a Si dangling bond (backed by two Si and one Ge) with added F near the interface of SiO2 on Si0.75Ge0.25(110) strained to Si, 0.9 Å into the Si0.75Ge0.25 from interface 2 by DFT (r2SCAN) (remark: one site in one model; the site was built around H, so may be tight; a lower structure may be missing; not checked against measurements) -> binding energy (positive if bound) relative to interstitial F 9.5 Å into the Si0.75Ge0.25 (Fermi level at the VBM of Si0.75Ge0.25) 2.59 eV, binding energy (positive if bound) relative to interstitial F 9.5 Å into the Si0.75Ge0.25 (Fermi level at mid-gap of Si0.75Ge0.25) 2.86 eV, binding energy (positive if bound) relative to interstitial F 9.5 Å into the Si0.75Ge0.25 (Fermi level at the CBM of Si0.75Ge0.25) 2.66 eV